Computed values

wurtzite GaN, Va_N–Cd_Ga center, charge state 0
functional: r2SCAN meta-GGA
remark: the vacancy's electrons may be shared out unevenly
average net Bader charge of 2 gallium atoms at a distance of 2.3 Å from the defect centre: 1.30 e
Bader charge of one Ga atom 2.4 Å from the defect center: 1.33 e
average net Bader charge of 3 nitrogen atoms at a distance of 2.7 Å from the defect centre: -1.58 e
Bader charge of one N atom 3.1 Å from the defect center: -1.59 e
Bader charge of one Ga atom 3.1 Å from the defect center: 1.61 e
average net Bader charge of 3 nitrogen atoms at a distance of 3.3 Å from the defect centre: -1.60 e

interstitial O near the interface of Hf0.5Zr0.5O2/SiO2 on Si(001), 0.1 Å into the amorphous Hf0.5Zr0.5O2 from interface 2, the first interface of SiO2 with Hf0.5Zr0.5O2, bonded to 1 Si + 2 Zr at charge 0, bonded to 1 Si + 2 Zr at charge -2, Fermi level at the VBM of Si, against O2 molecules
functional: r2SCAN meta-GGA
remark: one site in one model; the defect moves or rebonds away from this site; not checked against measurements
ΔHf (q = 0): 0.97 eV